* MgTlBiH in P4/nmm: PBEsol ρ_calc 8.74 g cm⁻³, density of states at the Fermi energy 0.29 per eV per atom
* LaBiS3 in Pnma: r2SCAN cell volume per atom 25 Å³/atom
* Ni3FeO4 in C2/m: a learned potential, Reuss's bound at 300 K, on a structure that the potential relaxed and DFT didn't Reuss bulk modulus at 300 K from a machine-learning interatomic potential 193 GPa
* HgZn2S3 in Cc: G₀W₀@r²SCAN lowest direct Eg^QP (G0W0 from r2SCAN) 2.30 eV, difference between the direct and fundamental band gaps (G0W0 from r2SCAN) 0.00 eV
* LuSn3 in Pm-3m: r2SCAN cell volume per atom 25 Å³/atom
* LiCdInS2 in P3m1: r2SCAN formation energy from the elements -0.9 eV per atom
* thorium nitride chloride (ThNCl) in P4/nmm: r²SCAN+rVV10, averaged at 300 K average effective mass of holes 1.19 m₀
* NaCaVO4 in Cmcm, temperature: 300: Boltzmann equation in r²SCAN lattice thermal conductivity (κxx + κyy + κzz)/3 at 300 K in r2SCAN 2.9 W/(m K), lowest directional κL at 300 K (r2SCAN, phonon BTE) 2.35 W/(m K), κL,max/κL,min at 300 K (r2SCAN, BTE) 1.53, mean relative phonon linewidth at 300 K (BTE, r2SCAN) 5.3 %, fractional contribution of intermode tunnelling to κph at T = 300 K from the phonon Boltzmann equation in r2SCAN 20 %